Computed values

With PBEsol ΔSCF on r2SCAN+rVV10 geometries, we obtain for a surface Si atom (bonded to 3 Si, and to Mo of the adsorbate; 0.1 Å below the adsorbate-free surface's top heavy atom) beside the adsorbed product of the step Si-H* + MoO2Cl2 → Si-MoO2Cl* + HCl on hydrogen-passivated Si(100)-2×1 surface with a single H on every dimer atom (at a coverage of 0.85/nm²) (remark: its lab check passed, but had no case like this; the product may have lower forms) a binding energy Eb of the silicon 2p3/2 level with respect to the vacuum level of the surface without adsorbates (calibrated to one measured line) of 104.06 eV and a Si 2p3/2 binding energy shift relative to the substrate peak of 0.07 eV.
Calculations on a surface Si atom (bonded to 4 O, and to O of the adsorbate; 1.0 Å below the adsorbate-free surface's top heavy atom; one of 2 alike) beside intact adsorbed Si(nPr)(OMe)3 on dried a-SiO₂ slab with a free OH coverage of 1.4 nm⁻² and strained Si exposed at the surface (at a coverage of 0.69/nm²) with PBEsol ΔSCF on r2SCAN+rVV10 geometries (remark: its lab check passed, but had no case like this; one small patch, and a learned potential made the glass; the surface is metastable, as it has a lower form) yield a binding energy Eb of the silicon 2p3/2 level with respect to the vacuum level of the surface without adsorbates (calibrated to one measured line) of 109.14 eV and a Si 2p3/2 binding energy shift relative to the substrate peak of 0.57 eV.
With PBEsol ΔSCF on r2SCAN+rVV10 geometries, we obtain for a Si atom (in C2H7Si; bonded to H and 2 C, and to N of the surface) of reacted SiHMe3 (split into C2H7Si (on Al and N) and CH3 (on Al)) on clean (101̄0)-oriented AlN surface (at a coverage of 1.08/nm²) (remark: its lab check passed, but had no case like this; other products may be lower) a binding energy Eb of the silicon 2p3/2 level with respect to the vacuum level of the surface without adsorbates (calibrated to one measured line) of 106.08 eV.
Calculations on a surface Si atom (bonded to 2 Si and Ge, and to O of the adsorbate; 2.5 Å below the adsorbate-free surface's top heavy atom) beside reacted O3 (split into 3 × O (on Si)) on Si₀.₅Ge₀.₅(100) surface with OH bound to the Si atom and H to the Ge atom of each dimer, on alternating sides of the row (at a coverage of 0.82/nm²) with HSE06 ΔSCF on r2SCAN+rVV10 geometries (remark: one random arrangement of the alloy; other products may be lower) yield a binding energy Eb of the silicon 2p3/2 level with respect to the vacuum level of the surface without adsorbates (calibrated to one measured line) of 104.34 eV and a Si 2p3/2 binding energy shift relative to the substrate peak of 0.60 eV.
With HSE06 ΔSCF on r2SCAN+rVV10 geometries, we obtain for a Si atom (in C6H19N2Si, which has no bond to the surface; bonded to 2 N and 2 C) of reacted SiMe2(NMe2)2 (turned into C6H19N2Si (with H from the slab, with no bond to the surface)) on hydroxylated anatase TiO₂(001) slab with 4.7 terminally bound OH per nm² of surface (at a coverage of 0.78/nm²) (remark: its lab check passed, but had no case like this; the real surface's full reconstruction is left out; other products may be lower) a binding energy Eb of the silicon 2p3/2 level with respect to the vacuum level of the surface without adsorbates (calibrated to one measured line) of 107.51 eV.
With r2SCAN ΔSCF on r2SCAN+rVV10 geometries, we obtain for a Si atom (bonded to 4 F, and to Si of the surface) of intact adsorbed SiF4 on pristine C54 TiSi₂(001) (at a coverage of 0.64/nm²) (remark: its lab check passed, but had no case like this; the thin slab distorts; the surface is metastable, as it has a lower form; a bond of the surface opens) a Si 2p3/2 binding energy (referenced to the Fermi level, calibrated to one measured line) of 102.87 eV, a Si 2p3/2 binding energy shift relative to the substrate peak of 3.89 eV, a Si 2p3/2 CLS in the initial-state approximation, relative to the substrate peak of 2.51 eV and a screening component of the substrate-referenced silicon 2p3/2 binding-energy shift of 1.38 eV.
Calculations on a Si atom (in C3H9Si; bonded to 3 C, and to N of the surface) of the adsorbed product of the step SiMe3(NMe2) → SiMe3* + NMe2* on clean β-Si₃N₄(0001) surface (at a coverage of 0.67/nm²) with r2SCAN ΔSCF on r2SCAN+rVV10 geometries (remark: its lab check passed, but had no case like this; the surface is metastable, as it has a lower form; the product may have lower forms) yield a binding energy Eb of the silicon 2p3/2 level with respect to the vacuum level of the surface without adsorbates (calibrated to one measured line) of 106.65 eV, a Si 2p3/2 binding energy shift relative to the substrate peak of -0.16 eV, a Si 2p3/2 CLS in the initial-state approximation, relative to the substrate peak of -0.24 eV and a screening component of the substrate-referenced silicon 2p3/2 binding-energy shift of 0.08 eV.
With r2SCAN ΔSCF on r2SCAN+rVV10 geometries, we obtain for a surface Si atom (bonded to 4 Co and 2 Si, and to O of the adsorbate; 3.1 Å below the adsorbate-free surface's top heavy atom) beside reacted O3 (split into 2 × O (on Si) and O (on Co and Si)) on clean Si-Co-Si trilayer-terminated CoSi₂(111) (at a coverage of 0.91/nm²) (remark: its lab check passed, but had no case like this; other products may be lower) a Si 2p3/2 binding energy (referenced to the Fermi level, calibrated to one measured line) of 100.08 eV, a Si 2p3/2 binding energy shift relative to the substrate peak of 0.69 eV, a Si 2p3/2 CLS in the initial-state approximation, relative to the substrate peak of 0.55 eV and a screening component of the substrate-referenced silicon 2p3/2 binding-energy shift of 0.14 eV.
With r2SCAN ΔSCF on r2SCAN+rVV10 geometries, we obtain for a Si atom (in Br3Si; bonded to 3 Br, and to O of the surface) of reacted SiBr4 (split into Br3HOSi (with OH from the slab, with no bond to the surface) and Br (on Al)) on amorphous Al2O3 with 7.2 OH per nm² (coverage 0.90 per nm²) (remark: its lab check passed, but had no case like this; one small patch, and a learned potential made the glass; the surface is metastable, as it has a lower form; other products may be lower) a binding energy Eb of the silicon 2p3/2 level with respect to the vacuum level of the surface without adsorbates (calibrated to one measured line) of 108.15 eV.
With RPBE ΔSCF on r2SCAN+rVV10 geometries, we obtain for a Si atom (in Cl2HSi; bonded to H and 2 Cl, and to Ti of the surface) of reacted SiHCl3 (split into Cl2HSi (on Ti) and Cl (on Ti)) on bare TiN(100) (coverage 0.86 per nm²) (remark: its lab check passed, but had no case like this; other products may be lower) a Si 2p3/2 binding energy (referenced to the Fermi level, calibrated to one measured line) of 101.11 eV.
With PBEsol ΔSCF on r2SCAN+rVV10 geometries, we obtain for a surface Si atom (bonded to 4 Ni and Si, and to F and W of the adsorbate; 0.2 Å above the adsorbate-free surface's top heavy atom) beside intact adsorbed WF6 on clean NiSi(010) (Pnma setting, b the shortest axis) (at a coverage of 0.89/nm²) (remark: its lab check passed, but had no case like this; the thin slab distorts; the surface is metastable, as it has a lower form; partly dissociated, with a bond stretched by over 18%; at best metastable, as a reacted form is lower) a Si 2p3/2 binding energy (referenced to the Fermi level, calibrated to one measured line) of 100.04 eV and a Si 2p3/2 binding energy shift relative to the substrate peak of 0.28 eV.
Calculations on a Si atom (bonded to 3 Cl and Si; one of 2 alike) of intact adsorbed Si2Cl6 on Ir(111), with a quarter layer of O in fcc hollows (2×2) (coverage 0.98 per nm²) with PBEsol ΔSCF on r2SCAN+rVV10 geometries (remark: its lab check passed, but had no case like this; at best metastable, as a reacted form is lower) yield a Si 2p3/2 binding energy (referenced to the Fermi level, calibrated to one measured line) of 102.35 eV.